Computed values

- Ir4Rh4Ni, (110) film, about 11 Å thick (on the ordered crystal's own axes), with Zn for the outermost Ir: hybrid DFT (HSE06) work function 4.86 eV
- SrAlSi2 (P-3m1, trigonal), Sn_Al, doped with 25% tin: hybrid DFT (HSE06) density of states within about 0.4 eV of the Fermi level 0.222 states/eV per atom
- Y2Si2O7 (P2_1/m, monoclinic), Sc_Y, 1 of 8 replaced: hybrid DFT (HSE06) lattice constant a 5.029 Å, lattice constant b 8.009 Å, lattice constant c 7.312 Å, mean distance from the doped site to its 7 nearest neighbours 2.265 Å, change in volume per atom -1.725 %
- FeCoB2 (P2_1/c, monoclinic): DFT (PBEsol) mean distance from Fe to its 7 nearest neighbours 2.100 Å
- Sr3AlO4H (I4/mcm, tetragonal), neutral V_Sr (10-fold site), 36 atoms per supercell: vdW-DF-C09 (remark: doubtful: the moment doesn't fit the electron count, so bands are partly filled on this k-mesh) net spin moment of the cell 1.778 μB, largest spin moment on one atom 0.159 μB
- Ba5Bi3O (Fmmm, orthorhombic), neutral V_Ba (12-fold site), 36 atoms per supercell: vdW-DF2 density of states within about 0.4 eV of the Fermi level 0.228 states/eV per atom
- V11Mo (Immm), (001) surface, 12.6 Å film: hybrid DFT (HSE06) (remark: doubtful: it includes the strain energy of another functional's geometry) surface energy 2.81 J/m²
- Ag4Al (I4/m, tetragonal), (110) surface plane, 9.0 Å thick film: DFT-LDA (remark: doubtful) density of states within about 0.2 eV of the Fermi level 0.302 states/eV per atom
- V4W3Mn (P4/mmm, tetragonal), neutral v_W (8-fold site), 32 atoms per supercell: DFT-LDA density of states within about 0.4 eV of the Fermi level 0.820 states/eV per atom
- Ga6Al2PNAs6 (Amm2, orthorhombic): DFT (PBEsol) volume 20.5 Å³ per atom
- V2HfMoO8 (Cmm2, orthorhombic), (010) surface plane, 10.0 Å thick film: hybrid DFT (HSE06) work function 5.42 eV
- O3-NiO2, isolated sheet, 2 ML: HSE06+D3 computed smallest direct gap 3.027 eV
- Zr3GaN2 (P63/mmc), Zn substituting for Ga, 1 in 6: DFT (r2SCAN) density of states within about 0.4 eV of the Fermi level 0.445 states/eV per atom
- NiCo2S4 (I4_1/amd, tetragonal), Fe_Ni, 1 of 4 replaced: DFT (PBEsol) density of states within about 0.4 eV of the Fermi level 0.562 states/eV per atom
- SrSiSO2 (P4/mmm): DFT (r2SCAN) density 4.529 g/cm³, mean distance to the nearest neighbour 2.134 Å, mean distance from O to its 2 nearest neighbours 1.900 Å, mean distance from S to its 2 nearest neighbours 2.283 Å
- Mo2SeTe3 (C2/m), sheet, 1 layer: r²SCAN+rVV10 cleavage energy 0.35 J/m²
- HfV2O6 (C2/m, monoclinic): DFT (r2SCAN) volume 13.6 Å³ per atom
- Hf2NbMoC4 (R3m), (11-20) surface, 8.0 Å film: DFT (r2SCAN) mean distance to the nearest neighbour 2.109 Å, distance between the film's outermost nuclei 6.441 Å, shortest distance between two atoms 1.873 Å
- Ti2Cu3Al (Cmmm), (010) surface, 6.3 Å film: AM05 net magnetic moment 0.15 μB per atom
- CoSb2O6 (P-31m, trigonal), (11-20) surface plane, 10.4 Å thick film: DFT (PBEsol) (remark: not the ground state) work function 6.05 eV
- TaMnCo2 (Fm-3m), Mo substituting for Mn, 1 in 8: DFT-LDA density of states within about 0.4 eV of the Fermi level 1.104 states/eV per atom, spin polarisation near the Fermi level -9.53 %, net spin moment of the cell 42.86 μB, largest spin moment on one atom 3.244 μB
- TaMo4Se10 (P1, triclinic), isolated sheet, 2 ML: HSE06+D3(BJ) computed band gap 0.00 eV
- alpha-SnO (P4/nmm, tetragonal), Mo_Sn, 1 of 16 replaced: rVV10 substitution energy 2.39 eV
- LaPt3Sb (I4mm, tetragonal): mBEEF (remark: doubtful: it includes the strain energy of another functional's geometry) formation energy -0.93 eV per atom
- Ti2GaC MAX phase (P63/mmc), (10-10) surface, 13.2 Å film: DFT-LDA density of states within about 0.2 eV of the Fermi level 0.560 states/eV per atom
- Np2Se5 (P42/nmc), (001) surface, 15.5 Å film: DFT (PBEsol) surface energy 0.50 J/m²
- NaTl3Br4 (Cmmm, orthorhombic), neutral V_Tl (site 1 of 2), 32-atom cell, chemical potentials of the pure elements: DFT (r2SCAN) formation energy 1.86 eV
- Hf2TaSe6 (R-3), sheet, 1 layer: vdW-DF-C09 work function 5.07 eV
- Hg4SSe2Te (P1), neutral Hg vacancy (next to 1 S, 1 Se and 2 Te), 32-atom cell, from the pure elements: vdW-DF2 (remark: doubtful: it includes the strain energy of another functional's geometry) formation energy -0.19 eV
- In4AlPSb4 (Imm2, orthorhombic), (100) surface plane, 6.7 Å thick film: hybrid DFT (HSE06) electron affinity 4.32 eV
- Mg4Au3Bi (R-3m, rhombohedral): DFT (r2SCAN) density of states within about 0.4 eV of the Fermi level 0.276 states/eV per atom
- InTe (R-3m, rhombohedral), isolated sheet, 2 ML: rVV10 mean electron effective mass 0.11 electron masses